| Formula | Case | Theory | Remark | avg. bond length (stretching bonds) [Å] |
|---|---|---|---|---|
| alpha-cristobalite SiO2 (101) surface carrying 4.9 × 10¹⁴ single silanols/cm² | band of the Si-O stretch of O bonded to Hf and Si (mixed with the bend of OH bonded to Hf and Si; one mode per cell) at the reacting site after the step O-HfCl3* + Me2NNH2 → O-HfCl2(NHNMe2)* + HCl (earlier: HfCl4 binds at O-H and loses Cl as HCl), 1.6 nm² supercell | PBEsol | the product may have lower forms | 1.616 |